1. HfAl$_{3}$ in I4/mmm, freestanding 1.88 nm (112) film, D022 structure, 8 atomic layers, 300 K, current along [11-1]: RPBE on rescaled r2SCAN geometries (remark: not checked against measurements) ballistic conductance per width 8.44 G₀/nm, ballistic conductance per cross-sectional area 0.344 ×10¹⁵ S/m², ratio to the bulk's ballistic conductance per area 0.725, ratio to the bulk's conductivity (at the same constant relaxation time) 0.454
2. cobalt monosilicide in P2$_{1}$3, freestanding 1.75 nm (100) film, 32 atomic layers, both faces Co/Si-terminated and cut 0.87 Å above the next Co/Si layer, with 5.2 H atoms/nm² adsorbed in an ordered layer on the top face, 300 K, current along the less conductive in-plane <100> axis: PBEsol on rescaled r2SCAN geometries (remark: not checked against measurements; functionals differ widely on its moments) ballistic conductance per width 3.92 G₀/nm, ballistic conductance per cross-sectional area 0.173 ×10¹⁵ S/m², ratio to the bulk's ballistic conductance per area 2.29, ratio to the bulk's conductivity (at the same constant relaxation time) 1.57, share of the ballistic conductance in the majority spin channel 44 %, ratio to the clean film's ballistic conductance (along the same crystal direction) 0.877
3. Al$_{3}$Pt$_{2}$ in P-3m1, freestanding 3.11 nm (0001) film, 30 atomic layers, both faces Al-terminated and cut 0.97 Å above the next Pt layer, 300 K, current along [1-100]: PBEsol on rescaled r2SCAN geometries (remark: not checked against measurements) ballistic conductance per width 19.3 G₀/nm, ballistic conductance per cross-sectional area 0.481 ×10¹⁵ S/m², ratio to the bulk's ballistic conductance per area 0.989, ratio to the bulk's conductivity (at the same constant relaxation time) 0.923
4. Cu in Fm-3m, free-standing 1.07 nm thick (100) film, 6 atomic layers, with 7.8 Cl atoms/nm² adsorbed in an ordered layer on the top face, 300 K, current along [001]: RPBE on rescaled r2SCAN geometries (remark: not checked against measurements) ballistic conductance per width 9.02 G₀/nm, ballistic conductance per cross-sectional area 0.634 ×10¹⁵ S/m², ratio to the bulk's ballistic conductance per area 0.603, ratio to the bulk's conductivity (at the same constant relaxation time) 0.478, ratio to the clean film's ballistic conductance (along the same crystal direction) 0.638